Ge2N6Sr5 (No. 15), electrons in the conduction band
functional: r2SCAN + SOC
Seebeck coefficient at 600 K (doping 1e+18 per cm³): -432 μV/K
Seebeck coefficient at 600 K (doping 1e+19 per cm³): -239 μV/K
Seebeck coefficient at 600 K (doping 1e+20 per cm³): -84 μV/K

lanthanum gallium aluminum oxide (La2GaAlO6) (No. 12), holes
functional: r2SCAN + SOC
Seebeck coefficient at 600 K (doping 1e+18 per cm³): 830 μV/K
Seebeck coefficient at 600 K (doping 1e+19 per cm³): 632 μV/K
Seebeck coefficient at 600 K (doping 1e+20 per cm³): 434 μV/K
Seebeck coefficient at 600 K (doping 1e+21 per cm³): 241 μV/K

Cs3(B12H12)Br (R-3m), holes
functional: HSE06 + SOC
Seebeck coefficient at 600 K (doping 1e+18 per cm³): 761 μV/K
Seebeck coefficient at 600 K (doping 1e+19 per cm³): 563 μV/K
Seebeck coefficient at 600 K (doping 1e+20 per cm³): 364 μV/K
Seebeck coefficient at 600 K (doping 1e+21 per cm³): 164 μV/K

MgO10P2Ti2 (No. 14), holes
functional: r2SCAN + SOC
Seebeck coefficient at 600 K (doping 1e+18 per cm³): 799 μV/K
Seebeck coefficient at 600 K (doping 1e+19 per cm³): 600 μV/K
Seebeck coefficient at 600 K (doping 1e+20 per cm³): 402 μV/K
Seebeck coefficient at 600 K (doping 1e+21 per cm³): 205 μV/K

Mg4ZrN4 (P-1), electrons
functional: r2SCAN + SOC
Seebeck coefficient at 600 K (doping 1e+18 per cm³): -464 μV/K
Seebeck coefficient at 600 K (doping 1e+19 per cm³): -270 μV/K
Seebeck coefficient at 600 K (doping 1e+20 per cm³): -105 μV/K

magnesium aluminum nitride (Mg3Al2N4) (No. 15), holes
functional: r2SCAN + SOC
Seebeck coefficient at 600 K (doping 1e+18 per cm³): 739 μV/K
Seebeck coefficient at 600 K (doping 1e+19 per cm³): 541 μV/K
Seebeck coefficient at 600 K (doping 1e+20 per cm³): 344 μV/K
Seebeck coefficient at 600 K (doping 1e+21 per cm³): 157 μV/K

trigonal selenium, holes
functional: HSE06 + SOC
Seebeck coefficient at 600 K (doping 1e+18 per cm³): 685 μV/K
Seebeck coefficient at 600 K (doping 1e+19 per cm³): 487 μV/K
Seebeck coefficient at 600 K (doping 1e+20 per cm³): 289 μV/K
Seebeck coefficient at 600 K (doping 1e+21 per cm³): 98 μV/K

Ba2GeTe2S2 (P21/m), electrons
functional: HSE06 + SOC
Seebeck coefficient at 600 K (doping 1e+18 per cm³): -552 μV/K
Seebeck coefficient at 600 K (doping 1e+19 per cm³): -356 μV/K
Seebeck coefficient at 600 K (doping 1e+20 per cm³): -177 μV/K
Seebeck coefficient at 600 K (doping 1e+21 per cm³): -55 μV/K

lanthanum copper tin selenide (LaCuSnSe3) (No. 11), holes
functional: r2SCAN + SOC
remark: The undoped crystal's own electrons and holes change the coefficient by 10 μV/K or more up to 10¹⁸ per cm³ at 900 K, and the second set's often at heavier doping and lower temperature too. Those values hang on the gap, and on giving electrons and holes the same relaxation time. r2SCAN usually makes a gap too narrow
Seebeck coefficient at 600 K (doping 1e+18 per cm³): 648 μV/K
Seebeck coefficient at 600 K (doping 1e+19 per cm³): 451 μV/K
Seebeck coefficient at 600 K (doping 1e+20 per cm³): 261 μV/K
Seebeck coefficient at 600 K (doping 1e+21 per cm³): 109 μV/K

strontium bismuth fluoride (SrBiF5) (No. 15), holes
functional: HSE06 + SOC
Seebeck coefficient at 600 K (doping 1e+18 per cm³): 687 μV/K
Seebeck coefficient at 600 K (doping 1e+19 per cm³): 489 μV/K
Seebeck coefficient at 600 K (doping 1e+20 per cm³): 290 μV/K
Seebeck coefficient at 600 K (doping 1e+21 per cm³): 99 μV/K

InF (P4/nmm), electrons
functional: HSE06 + SOC
Seebeck coefficient at 600 K (doping 1e+18 per cm³): -16 μV/K
Seebeck coefficient at 600 K (doping 1e+19 per cm³): -16 μV/K
Seebeck coefficient at 600 K (doping 1e+20 per cm³): -16 μV/K
Seebeck coefficient at 600 K (doping 1e+21 per cm³): -18 μV/K

molybdenum difluoride dioxide (MoO2F2) (No. 63), electrons in the conduction band
functional: HSE06 + SOC
Seebeck coefficient at 600 K (doping 1e+18 per cm³): -683 μV/K
Seebeck coefficient at 600 K (doping 1e+19 per cm³): -485 μV/K
Seebeck coefficient at 600 K (doping 1e+20 per cm³): -289 μV/K
Seebeck coefficient at 600 K (doping 1e+21 per cm³): -120 μV/K